Calculated properties

At the HSE06 on r²SCAN+rVV10 geometries level, rock salt Al0.67Sc0.33N with Mg on 4.17% of the cation sites and O on 4.17% of the anion sites (stress-free, one quasi-random Al30Sc16Mg2N46O2 cell) (remark: this method missed its lab check) shows a calculated energy band gap (counting any defect levels) of 2.63 eV.

According to GGA-PBEsol, zinc-blende-type Ga0.75Sc0.25N alloyed with B at a cation fraction of 16.7% (fully relaxed, single Ga28Sc12B8N48 SQS) (remark: the same calculation in HSE06 missed its lab check) has a calculated energy band gap (counting any defect levels) of 1.43 eV.

According to HSE, Al-doped, O-deficient Pca2_1 HfO2 with Al on 6.25% of cation sites and O vacancies on 1.56% (charge-compensating) plus 3.12% (uncompensated) of the O sites (fully relaxed, single Hf30Al2O61 SQS) (remark: not checked against measurements) has a calculated energy band gap (counting any defect levels) of 1.89 eV.

According to GGA-PBEsol, GaN (wurtzite), Gd content 33.3% of cation sites ((0001) film, εxx = εyy = -3%, single SQS cell (Ga32Gd16N48)) (remark: the same calculation in HSE06 missed its lab check; 4f levels left out) has a calculated energy band gap (counting any defect levels) of 1.74 eV.